Computed values

Crystal	Space group	Case	Theory	Remark	Result
Na2FeSnS4	Fmm2	on the lattice of Ag2FeSnS4	PBEsol	doubtful: the gap is so narrow that the bands may be inverted	hole mass (harmonic mean over directions) 0.933 m_e
InGeP	P63mc	-3% biaxial strain in the (11-20) plane	PBEsol	-	volume 20.6 Å³/atom
LiNb13O33	C2/m, No. 12	+2.25% shear, axes [100] and [010]	HSE06	doubtful: the cells may differ in a second way, such as a distortion that only some of them made, so their differences needn't come from the stated change	mean distance to the nearest neighbour 1.858 Å
ordered InTe0.25Se0.25S0.5	P1, No. 1	Cm ordering, 60% unlike pairs	rev-vdW-DF2	-	volume 29.9 Å³/atom
Cu3AgCd2Si2O4Te4	C2	-	HSE12s	-	calculated band gap 1.61 eV
C4H12Br4FeAs	F-43m	at 2 GPa	PET-OMat-S+D3(BJ) (machine-learned potential)	-	volume 12.9 Å³/atom
PdAu2F5	C2/m, No. 12	ε_[100] = -1%, uniaxial	r2SCAN+D3(BJ)	-	lattice constant a 6.526 Å; lattice constant c 4.207 Å; density 8.130 g/cm³; mean distance to the nearest neighbour 2.036 Å; mean transverse strain 0.413 %
TeAsI	P21/m, No. 11	under biaxial strain of +2.4% in the (100) plane, other dimensions fixed	LDA	-	hole mass (harmonic mean over directions) 0.956 m_e